amorphous HfO2 with 6.7 OH per 100 Å² of surface, (cyclopentadienyl)tris(dimethylamido)hafnium adsorbed on a full inhibitor layer of trimethoxy(phenyl)silane (bound by SiPh(OMe)3 + H* → SiC8H11O2* + CH4O; 2.5 per nm²), less one molecule per cell,, 1.19 nm² surface unit cell, gas-phase pressure of 10 Pa
functional: transition-state theory on HSE06-D3(BJ)//r2SCAN+rVV10
remark: not checked against measurements; one patch of a glass that a learned potential made; the reference layer relaxed to a lower form; with estimated vibrations
log10 θeq of the intact molecule at 250 °C, neglecting reactions: -5.0

bare TiN(100) surface, hydridodimethylaluminium adsorbed on a full inhibitor layer of butanethiol (bound by BuSH → C4H9S* + ½ H2; 5.6 per nm²), less one molecule per cell,, 1.78 nm² surface unit cell, gas-phase pressure of 10 Pa
functional: transition-state theory on optB88-vdW//r2SCAN+rVV10
remark: not checked against measurements; the reference layer relaxed to a lower form; with estimated vibrations
log10 θeq of the intact molecule at 250 °C, neglecting reactions: -4.7